First-principles data

Crystal  Symmetry  System  Functional  Remark  Closest Cl···Cl contact [Å]  Closest Cl···Cu contact [Å]  Closest Cu···Cu contact [Å]
Cu  Fm3̄m  randomly distributed substitutional Cl on Cu sites, concentration of 12.0 per 100 host sites  DFT-PBEsol  the lattice partly rebuilt itself on relaxing; a cell changed shape, which a film might not allow  2.93  2.21  2.29